AuInSn (P42/mmc) | r²SCAN | density of states within about 0.4 eV of the Fermi level: 0.316 states/eV per atom
Fe2Al (P-3m1) | r²SCAN | lowest optical phonon at the zone centre (negative if imaginary): 173.1 cm⁻¹
Mg4AgGa5 (110) surface (P4/mmm), 6.3 Å film | r²SCAN | computed band gap: 0.00 eV
Ti4MnAu3 (P4/mmm), Zr substituting for Ti (13-fold site), 12.5% Zr | PBEsol (remark: doubtful) | net spin moment of the cell: 2.067 μB